r²SCAN predicts that Ni at the Cu(111)/TiN(111) coincidence interface with Ti-terminated TiN (lowest-energy site, one solute atom per 0.66 nm², 4:3 surface unit cell match, twist angle 30°, TiN strain -2.4% and -2.4%) (remark: an idealized interface, with no sites tried inside the TiN) has a shortest Ni-Ti distance from the solute of 2.35 Å, a shortest Ni-Cu distance from the solute of 2.40 Å, a Bader charge of the Ni solute of -0.40 e, a Hirshfeld magnetic moment of the Ni solute of 0.00 μB and a Voronoi volume of the Ni solute of 12.3 Å³.